Calculations on gaseous MoHCp(CO)3 with PBE0-D3(BJ) yield a minimum Mo–C distance between the central atom and the ligands of 1.968 angstrom, a longest Mo–C coordination bond length at the Mo centre of 2.378 angstrom, a d(Mo-H), central atom to ligand of 1.70 angstrom, an IAO partial charge of the central Mo atom of 0.47 e and a q(Mo) from Bader analysis, central atom of 1.33 e.